- BN in the cubic F-43m structure with 3.12% of the B atoms replaced by Cd (2.7×10²¹ cm⁻³), neutral dopants on a regular lattice, r2SCAN cell of the dopant-free crystal, SOC off: LAK on r2SCAN geometries (remark: not checked against measurements) doping-induced conduction band edge shift (aligned at the host cores) 0.128 eV, CBM spectral weight 92 %, Cd contribution to the conduction band minimum 6.0 %, conduction band edge spin splitting (minority minus majority) 0.006 eV
- diamond (Fd-3m) with Tl_C defects at a concentration of 2.8×10²¹ cm⁻³ (site fraction 1.56%), neutral dopants on a regular lattice, r2SCAN cell of the dopant-free crystal, SOC off: DFT (r2SCAN) (remark: not checked against measurements) doping-induced conduction band edge shift (aligned at the host cores) 0.035 eV, CBM spectral weight 87 %, Tl contribution to the conduction band minimum 3.1 %, conduction band edge spin splitting (minority minus majority) 0.019 eV